Calculated properties

Task: estimate the transition-state theory on rev-vdW-DF2//r2SCAN+rVV10 result for trichloro(cyclopentadienyl)hafnium adsorbed on AlN(0001), with NH2 on three in four of the top Al atoms and NH3 on the rest (1.00 nm² cell) (remark: not checked against measurements; the polar slab has an unscreened field).
Answer: log10(k_des/s⁻¹) for molecular desorption at 150 °C 12.1